Computed values

At the HSE06 hybrid DFT level, orthorhombic lithium imide (#62) shows a calculated minimum vertical gap between the valence and conduction bands of 3.57 eV.

According to HSE06+D3, rhombohedral gallium fluoride has a calculated minimum vertical gap between the valence and conduction bands of 7.75 eV, a calculated density of 4.52 g/cm^3 and an energy relative to the most stable decomposition products of -976 meV atom⁻¹. When GaF3 (R-3c) is measured, the band gap is 9.8 eV and the density is 4.47 g/cm³ (rhombohedral).